TiCo3Zn2 (P4/mmm) by r2SCAN meta-GGA -> frequency of the lowest Γ-point optical mode (negative values denote imaginary frequencies) 139.2 cm⁻¹
In2AlAs2Sb (I-4m2), at 1.5 GPa by DFT (PBEsol) -> frequency of the lowest Γ-point optical mode (negative values denote imaginary frequencies) 34.86 cm⁻¹, orientation-averaged phonon thermal conductivity at 300 K 7.900 W/(m K), 300 K lattice thermal conductivity (LTC) transverse to the c axis 9.316 W/(m K), κ_l,avg (300 K, no isotope scattering) 7.917 W/(m K)
PdPbF₆ (#148), under biaxial strain of -2% in the (0001) plane by DFT (PBEsol) -> frequency of the lowest Γ-point optical mode (negative values denote imaginary frequencies) 91.68 cm⁻¹, average ε_∞ 3.937, directionally averaged long-wavelength refractive index 1.984
Cs₂O₈IBr (#119), under biaxial strain of +1.5% in the (001) plane by DFT (PBEsol) -> frequency of the lowest Γ-point optical mode (negative values denote imaginary frequencies) -40.04 cm⁻¹, average ε_∞ 2.572, directionally averaged long-wavelength refractive index 1.604, n_e − n_o -0.004
Y₄CS₂ (#65) by DFT (PBEsol) -> frequency of the lowest Γ-point optical mode (negative values denote imaginary frequencies) 121.1 cm⁻¹, electron-phonon coupling constant λ 0.249, average distance an electron travels between collisions at 300 K 7.426 nm
SnAlSe (#129) by HSE06 hybrid DFT -> frequency of the lowest Γ-point optical mode (negative values denote imaginary frequencies) -86.58 cm⁻¹
Li₂GaO₂F (#164) by PET-OMAD-S (machine-learned potential) -> frequency of the lowest Γ-point optical mode (negative values denote imaginary frequencies) 124.1 cm⁻¹, orientation-averaged phonon thermal conductivity at 300 K 7.300 W/(m K), 300 K lattice thermal conductivity (LTC) transverse to the c axis 9.097 W/(m K), c-axis lattice thermal conductivity at 300 K 3.706 W/(m K), κ_l,avg (300 K, no isotope scattering) 7.345 W/(m K)
B20 NiSi (P213), +1.2% uniaxial strain along [111] by PET-OMat-S (machine-learned potential) -> frequency of the lowest Γ-point optical mode (negative values denote imaginary frequencies) 114.9 cm⁻¹
CaLaRhNi (#38) by DFT (PBEsol) -> frequency of the lowest Γ-point optical mode (negative values denote imaginary frequencies) 83.64 cm⁻¹
TaNb3V4Al4 (Pmm2) by r2SCAN meta-GGA -> frequency of the lowest Γ-point optical mode (negative values denote imaginary frequencies) 95.97 cm⁻¹
Ru₆ZnSi (#123), keeping the Fe₆ZnSi lattice by PET-OMat-S (machine-learned potential) (remark: doubtful: it relaxed to a cell whose proportions differ from the given one's by over 8%) -> frequency of the lowest Γ-point optical mode (negative values denote imaginary frequencies) -67.33 cm⁻¹
NbVRe₂ (#225) by MACE-MPA-0 (machine-learned potential) -> frequency of the lowest Γ-point optical mode (negative values denote imaginary frequencies) 180.0 cm⁻¹